DFT results

Within r2SCAN on r2SCAN+rVV10 geometries, HfS2 (P-3m1) with P on 5.56% of the S sites (1.7×10²¹ cm⁻³) (bulk layered crystal, periodic array of neutral dopants, at the undoped r2SCAN+rVV10 lattice, no spin-orbit coupling) (remark: not checked against measurements; its carriers are neither clearly free nor bound; the valence band edge is ill-defined) is found to have a calculated mean energy of the minority-spin impurity band in the gap (above the valence band edge) of 0.13 eV, a calculated bottom of the minority-spin impurity band in the gap (above the valence band edge) of -0.17 eV, a calculated top of the minority-spin impurity band in the gap (above the valence band edge) of 0.43 eV, a filling of the minority-spin impurity band in the gap of 45 %, a share on P of the minority-spin impurity band in the gap of 27 % and a share on P's neighbors of the minority-spin impurity band in the gap of 16 %.